Calculated properties

Nb2RhAu in P4/mmm
functional: r2SCAN meta-GGA
interband imaginary permittivity ε″ at 0.5 eV: 60
interband imaginary permittivity ε″ at 0.75 eV: 44
interband imaginary permittivity ε″ at 1 eV: 42
interband imaginary permittivity ε″ at 1.25 eV: 43
interband imaginary permittivity ε″ at 1.5 eV: 43
interband imaginary permittivity ε″ at 2 eV: 26

Ag3Au4Sn2 in P-1
functional: r2SCAN meta-GGA
interband imaginary permittivity ε″ at 0.5 eV: 72
interband imaginary permittivity ε″ at 0.75 eV: 75
interband imaginary permittivity ε″ at 1 eV: 64
interband imaginary permittivity ε″ at 1.25 eV: 44
interband imaginary permittivity ε″ at 1.5 eV: 29
interband imaginary permittivity ε″ at 2 eV: 17

Ba2Ga2Ge2As in C2/m
functional: r2SCAN meta-GGA
interband imaginary permittivity ε″ at 3 eV: 14
interband imaginary permittivity ε″ at 5 eV: 7.3

AlSiSr in P6_3/mmc
functional: r2SCAN meta-GGA
interband imaginary permittivity ε″ at 0.5 eV: 2.7
interband imaginary permittivity ε″ at 0.75 eV: 3.0
interband imaginary permittivity ε″ at 1 eV: 17
interband imaginary permittivity ε″ at 1.25 eV: 8.5
interband imaginary permittivity ε″ at 1.5 eV: 5.7
interband imaginary permittivity ε″ at 2 eV: 5.3

Al5Se8 in F-43m
functional: r2SCAN meta-GGA
interband imaginary permittivity ε″ at 3 eV: 0.60
interband imaginary permittivity ε″ at 5 eV: 10

Ba8PdAu4 in R-3m
functional: r2SCAN meta-GGA
interband imaginary permittivity ε″ at 0.5 eV: 42
interband imaginary permittivity ε″ at 0.75 eV: 29
interband imaginary permittivity ε″ at 1 eV: 25
interband imaginary permittivity ε″ at 1.25 eV: 24
interband imaginary permittivity ε″ at 1.5 eV: 15
interband imaginary permittivity ε″ at 2 eV: 7.6

Ru3Y3Zn8 in Immm
functional: r2SCAN meta-GGA
interband imaginary permittivity ε″ at 0.5 eV: 95
interband imaginary permittivity ε″ at 0.75 eV: 72
interband imaginary permittivity ε″ at 1 eV: 57
interband imaginary permittivity ε″ at 1.25 eV: 43
interband imaginary permittivity ε″ at 1.5 eV: 31
interband imaginary permittivity ε″ at 2 eV: 21

Cu8Mg3Zr in P3m1
functional: r2SCAN meta-GGA
interband imaginary permittivity ε″ at 3 eV: 8.5
interband imaginary permittivity ε″ at 5 eV: 6.2

Co3Fe5 in Im-3m
functional: r2SCAN meta-GGA
interband imaginary permittivity ε″ at 0.5 eV: 22
interband imaginary permittivity ε″ at 0.75 eV: 35
interband imaginary permittivity ε″ at 1 eV: 35
interband imaginary permittivity ε″ at 1.25 eV: 21
interband imaginary permittivity ε″ at 1.5 eV: 22
interband imaginary permittivity ε″ at 2 eV: 18

CaMg2Si2Sr in P-3m1
functional: r2SCAN meta-GGA
interband imaginary permittivity ε″ at 0.5 eV: 0.28
interband imaginary permittivity ε″ at 0.75 eV: 1.5
interband imaginary permittivity ε″ at 1 eV: 3.4
interband imaginary permittivity ε″ at 1.25 eV: 3.9
interband imaginary permittivity ε″ at 1.5 eV: 8.4
interband imaginary permittivity ε″ at 2 eV: 26

gamma-HZr in P4_2/mmc
functional: r2SCAN meta-GGA
interband imaginary permittivity ε″ at 3 eV: 14
interband imaginary permittivity ε″ at 5 eV: 5.5

Ag6F5Se in C2/m
functional: r2SCAN meta-GGA
interband imaginary permittivity ε″ at 0.5 eV: 4.6
interband imaginary permittivity ε″ at 0.75 eV: 1.1
interband imaginary permittivity ε″ at 1 eV: 2.3
interband imaginary permittivity ε″ at 1.25 eV: 3.1
interband imaginary permittivity ε″ at 1.5 eV: 3.1
interband imaginary permittivity ε″ at 2 eV: 2.7

Mg3Ag4Al in I4/mmm
functional: r2SCAN meta-GGA
interband imaginary permittivity ε″ at 3 eV: 7.4
interband imaginary permittivity ε″ at 5 eV: 2.2

RhSn4Sr2Zn3 in P-4m2
functional: r2SCAN meta-GGA
interband imaginary permittivity ε″ at 0.5 eV: 67
interband imaginary permittivity ε″ at 0.75 eV: 33
interband imaginary permittivity ε″ at 1 eV: 36
interband imaginary permittivity ε″ at 1.25 eV: 18
interband imaginary permittivity ε″ at 1.5 eV: 14
interband imaginary permittivity ε″ at 2 eV: 16

Ag3Sn6Sr2 in P-62m
functional: r2SCAN meta-GGA
interband imaginary permittivity ε″ at 0.5 eV: 87
interband imaginary permittivity ε″ at 0.75 eV: 66
interband imaginary permittivity ε″ at 1 eV: 36
interband imaginary permittivity ε″ at 1.25 eV: 27
interband imaginary permittivity ε″ at 1.5 eV: 29
interband imaginary permittivity ε″ at 2 eV: 23

SrZn2 in Imma
functional: r2SCAN meta-GGA
interband imaginary permittivity ε″ at 3 eV: 7.6
interband imaginary permittivity ε″ at 5 eV: 3.4

CaYRhGa in Amm2
functional: r2SCAN meta-GGA
interband imaginary permittivity ε″ at 0.5 eV: 47
interband imaginary permittivity ε″ at 0.75 eV: 51
interband imaginary permittivity ε″ at 1 eV: 46
interband imaginary permittivity ε″ at 1.25 eV: 32
interband imaginary permittivity ε″ at 1.5 eV: 24
interband imaginary permittivity ε″ at 2 eV: 17

B4NbV in Immm
functional: r2SCAN meta-GGA
interband imaginary permittivity ε″ at 3 eV: 10
interband imaginary permittivity ε″ at 5 eV: 9.4

CdGdRh4 in F-43m
functional: r2SCAN meta-GGA
interband imaginary permittivity ε″ at 0.5 eV: 110
interband imaginary permittivity ε″ at 0.75 eV: 81
interband imaginary permittivity ε″ at 1 eV: 59
interband imaginary permittivity ε″ at 1.25 eV: 42
interband imaginary permittivity ε″ at 1.5 eV: 30
interband imaginary permittivity ε″ at 2 eV: 23

Ba2SnZn in Fm-3m
functional: r2SCAN meta-GGA
interband imaginary permittivity ε″ at 0.5 eV: 39
interband imaginary permittivity ε″ at 0.75 eV: 63
interband imaginary permittivity ε″ at 1 eV: 35
interband imaginary permittivity ε″ at 1.25 eV: 28
interband imaginary permittivity ε″ at 1.5 eV: 14
interband imaginary permittivity ε″ at 2 eV: 23

Co6MoV in P4/mmm
functional: r2SCAN meta-GGA
interband imaginary permittivity ε″ at 0.5 eV: 29
interband imaginary permittivity ε″ at 0.75 eV: 46
interband imaginary permittivity ε″ at 1 eV: 70
interband imaginary permittivity ε″ at 1.25 eV: 72
interband imaginary permittivity ε″ at 1.5 eV: 70
interband imaginary permittivity ε″ at 2 eV: 51

Ac2IrTe in R-3m
functional: r2SCAN+rVV10
interband imaginary permittivity ε″ at 3 eV: 13
interband imaginary permittivity ε″ at 5 eV: 7.5

GdThPd2 in Amm2
functional: r2SCAN meta-GGA
interband imaginary permittivity ε″ at 0.5 eV: 71
interband imaginary permittivity ε″ at 0.75 eV: 46
interband imaginary permittivity ε″ at 1 eV: 26
interband imaginary permittivity ε″ at 1.25 eV: 20
interband imaginary permittivity ε″ at 1.5 eV: 17
interband imaginary permittivity ε″ at 2 eV: 15

MgIn6Sn5 in Cmmm
functional: r2SCAN meta-GGA
interband imaginary permittivity ε″ at 3 eV: 6.0
interband imaginary permittivity ε″ at 5 eV: 1.3

Hf3ZrSn2C2 in P3m1
functional: r2SCAN meta-GGA
interband imaginary permittivity ε″ at 3 eV: 16
interband imaginary permittivity ε″ at 5 eV: 12

HfCuZn4 in P4/mmm
functional: r2SCAN meta-GGA
interband imaginary permittivity ε″ at 0.5 eV: 59
interband imaginary permittivity ε″ at 0.75 eV: 50
interband imaginary permittivity ε″ at 1 eV: 32
interband imaginary permittivity ε″ at 1.25 eV: 34
interband imaginary permittivity ε″ at 1.5 eV: 21
interband imaginary permittivity ε″ at 2 eV: 15

N4TaZr3 in R-3m
functional: r2SCAN meta-GGA
interband imaginary permittivity ε″ at 0.5 eV: 80
interband imaginary permittivity ε″ at 0.75 eV: 40
interband imaginary permittivity ε″ at 1 eV: 16
interband imaginary permittivity ε″ at 1.25 eV: 7.9
interband imaginary permittivity ε″ at 1.5 eV: 4.2
interband imaginary permittivity ε″ at 2 eV: 2.2

As3Si3Ti10 in P-62m
functional: r2SCAN meta-GGA
interband imaginary permittivity ε″ at 0.5 eV: 62
interband imaginary permittivity ε″ at 0.75 eV: 40
interband imaginary permittivity ε″ at 1 eV: 33
interband imaginary permittivity ε″ at 1.25 eV: 32
interband imaginary permittivity ε″ at 1.5 eV: 29
interband imaginary permittivity ε″ at 2 eV: 18

MoPt2Rh5 in Pbam
functional: r2SCAN meta-GGA
interband imaginary permittivity ε″ at 0.5 eV: 197
interband imaginary permittivity ε″ at 0.75 eV: 140
interband imaginary permittivity ε″ at 1 eV: 93
interband imaginary permittivity ε″ at 1.25 eV: 73
interband imaginary permittivity ε″ at 1.5 eV: 63
interband imaginary permittivity ε″ at 2 eV: 43

HfLiPd6 in P4/mmm
functional: r2SCAN meta-GGA
interband imaginary permittivity ε″ at 3 eV: 15
interband imaginary permittivity ε″ at 5 eV: 6.3

CCoY in P4/mmm
functional: r2SCAN meta-GGA
interband imaginary permittivity ε″ at 0.5 eV: 25
interband imaginary permittivity ε″ at 0.75 eV: 18
interband imaginary permittivity ε″ at 1 eV: 18
interband imaginary permittivity ε″ at 1.25 eV: 25
interband imaginary permittivity ε″ at 1.5 eV: 30
interband imaginary permittivity ε″ at 2 eV: 15

FePt2Be in P4/mmm
functional: r2SCAN meta-GGA
interband imaginary permittivity ε″ at 3 eV: 17
interband imaginary permittivity ε″ at 5 eV: 7.2